DFT-HSE06 predicts that Cr₃Ge [P6₃/mmc] has a DOS near E_F (about ±0.4 eV) of 0.481 states/eV per atom. DFT (LDA) predicts that ordered Zr₀.₅Ti₀.₅Ge₂ [F222] (1 + 1 superlattice) has a DOS near E_F (about ±0.4 eV) of 0.385 states/eV per atom. rMS-RPBEl gives Ti2CdAu [P21/m] (2 + 2 superlattice) (remark: doubtful: the average over energy may be far from the value at the Fermi level itself, and can even change the other way) a DOS near E_F (about ±0.4 eV) of 0.741 states/eV per atom. HISS gives MgCoNiIn [F4̄3m] a DOS near E_F (about ±0.4 eV) of 0.279 states/eV per atom, a degree of spin polarisation around E_F of -7.35 % and a largest single-site spin moment (m_max) of 1.833 Bohr magnetons. PBEsol+SOC gives CoPt₂NiAl₄ [Pmmm] a DOS near E_F (about ±0.4 eV) of 0.464 states/eV per atom, a largest single-site spin moment (m_max) of 0.638 Bohr magnetons and a maximum absolute local orbital moment of 0.033 Bohr magnetons. DFT-PBEsol predicts that Zr₄FeCo [I422] has a DOS near E_F (about ±0.4 eV) of 1.096 states/eV per atom. DFT-PBEsol gives BiInAsP [R3m] (1 + 1 superlattice) a DOS near E_F (about ±0.4 eV) of 0.423 states/eV per atom. DFT-r2SCAN predicts that Cr3Si-type V₃Pt has a DOS near E_F (about ±0.4 eV) of 1.155 states/eV per atom. rSCAN predicts that In₄Sb [P3̄m1] (remark: doubtful: differences from other cells or methods may come from unequal k-meshes, smearings or other settings) has a DOS near E_F (about ±0.4 eV) of 0.441 states/eV per atom. DFT-PBEsol gives NbWB₄ [R3̄m] (2 + 2 superlattice) a DOS near E_F (about ±0.4 eV) of 0.255 states/eV per atom. DFT-PBEsol gives SrLaAu₄Sn₄ [P4mm] (1 + 1 superlattice) a DOS near E_F (about ±0.4 eV) of 0.388 states/eV per atom. DFT-r2SCAN predicts that CoPdB2 [P21/c] (2 + 2 superlattice) has a DOS near E_F (about ±0.4 eV) of 0.436 states/eV per atom, a Voigt–Reuss–Hill shear modulus of 69.19 GPa, an E_VRH of 190.5 GPa, a ν (Hill average) of 0.377, an isotropic aggregate V_P of 6.369 km s⁻¹ and an aggregate shear-wave velocity V_S of 2.833 km s⁻¹. DFT-PBEsol gives CrFeCoRu [I4̄m2] (1 + 1 superlattice) (remark: doubtful) a DOS near E_F (about ±0.4 eV) of 1.225 states/eV per atom, a degree of spin polarisation around E_F of -0.31 % and a largest single-site spin moment (m_max) of 1.532 Bohr magnetons. DFT-r2SCAN predicts that Hf2Pd2Ni2ZnGa [P-4m2] (2 + 2 superlattice) has a DOS near E_F (about ±0.4 eV) of 0.564 states/eV per atom. SCAN+rVV10 gives cobalt monosilicide [C2/m] a DOS near E_F (about ±0.4 eV) of 0.492 states/eV per atom. DFT-PBEsol gives U2SOTe2 [P-4m2] (1 + 1 superlattice) a DOS near E_F (about ±0.4 eV) of 1.880 states/eV per atom, a degree of spin polarisation around E_F of 93.03 % and a largest single-site spin moment (m_max) of 2.013 Bohr magnetons.